DFT results

Task: estimate the DFT-HSE06 result for C<sub>8</sub>H<sub>5</sub>NO<sub>6</sub> in No. 15.
Answer: calculated band gap 4.50 eV

Q: What does DFT-r2SCAN give for AlBiPd2Zr2 in I-42d?
A: The elastic constant (C11) is 184 GPa, the elastic constant (C12) is 90.3 GPa, the elastic constant (C13) is 87.7 GPa, the elastic constant (C33) is 181 GPa, the elastic constant (C44) is 62.3 GPa and the elastic constant (C66) is 61.5 GPa.

Q: What does DFT-HSE06 give for LiYGe<sub>2</sub>O<sub>6</sub> in No. 15?
A: The calculated least direct gap is 5.71 eV and the calculated band gap with spin-orbit coupling is 5.59 eV.

Task: estimate the DFT-r2SCAN result for the Nb-Fe-Ni compound NbFeNi in No. 74.
Answer: largest spin moment within a sphere 2.53 μB and best other order less best altermagnet -218 meV per magnetic atom

Q: What does r2SCAN shifted to the HSE06 gap give for sodium thallium iron oxide (Na<sub>3</sub>Tl<sub>3</sub>FeO<sub>8</sub>) in No. 12?
A: The refractive index at 589 nm (at 53° from c) is 2.05, the refractive index at 589 nm (at 19° from a) is 2.32 and the refractive index at 589 nm (along b) is 2.48.

Q: What does DFT-r2SCAN give for the Y-Co-In compound YCoIn in No. 12?
A: The volume is 21.2 Å³ per atom.

Q: What does DFT-r2SCAN give for Sc13Ni6In in R-3m?
A: The interband ε2 (3 eV) is 13 and the interband ε2 (5 eV) is 5.6.

Task: estimate the r2SCAN with spin–orbit coupling result for potassium radium hydride (K<sub>4</sub>RaH<sub>6</sub>) in No. 63.
Answer: valence spin splitting 0.00 meV, valence spin splitting coefficient α 0.00 eV Å, conduction spin splitting 0.00 meV and conduction spin splitting coefficient α 0.00 eV Å

Q: What does DFT-r2SCAN give for scandium sulfide (Sc<sub>3</sub>S<sub>4</sub>) in No. 139?
A: The wavelength (dip in reflectance) is 730 nm and the reflectance (dip in reflectance) is 11 %.

Q: What does DFT-r2SCAN give for strontium magnesium tin nitride (SrMg<sub>3</sub>SnN<sub>4</sub>) in No. 8?
A: The elastic constant (C11) is 163 GPa, the elastic constant (C12) is 57.9 GPa, the elastic constant (C13) is 93.7 GPa, the elastic constant (C22) is 218 GPa, the elastic constant (C23) is 59.0 GPa and the elastic constant (C33) is 158 GPa.

Q: What does r2SCAN+rVV10 shifted to the HSE06 gap give for C18H10S2 in P21/c?
A: The refractive index at 589 nm (at 56° from c) is 1.77, the refractive index at 589 nm (along b) is 2.12 and the refractive index at 589 nm (at 25° from a) is 2.65.

Q: What does r2SCAN+rVV10 give for LiInTeS in Cc?
A: The electron mass (at 17° from c) is 0.24 m_e, the electron mass (along b) is 0.29 m_e and the electron mass (at 17° from the normal to the bc plane) is 0.35 m_e.